## monoclinic ZrO2 (space group P21/c), C on O's site next to Ge on Zr's site, charge +1, spin 1/2, on the O site with 4 Zr at a mean 2.21 Å, about C1 symmetry, nucleus: Zr with 7 O at 2.01 to 2.43 Å, 3.39 Å from the atom with the most spin
HSE06 results
remark: this charge is never the stable one; the isotropic part is numerically unsure by about 3 MHz; the isotropic part lacks core polarization
⁹¹Zr principal hyperfine coupling constant of smallest magnitude: -4.06 MHz
intermediate-magnitude principal value of the ⁹¹Zr hyperfine tensor: -4.17 MHz
zirconium-91 principal hyperfine coupling (largest in magnitude): -9.25 MHz